| compound | symmetry | case | functional | remark | migration volume (positive if pressure raises the barrier) [Å³] | strain derivative of the migration barrier for biaxial strain in the (001) plane (tensile positive) [meV/%] | lowest (signed) strain coefficient of the migration energy among orientations, under uniaxial tension along [100] [meV/%] | highest change in migration barrier per unit tensile strain over all orientations, uniaxial stress along [100] [meV/%] |
|---|---|---|---|---|---|---|---|---|
| rhombohedral LaAlO3 | R-3c | Ga migration by the interstitial mechanism, path: the lowest for long-range travel, charge +1 | GGA-PBEsol | rough, as the host's stress is far from linear; a rival form or path lies close; not checked against measurements | 4.8 | -127 | -59 | 56 |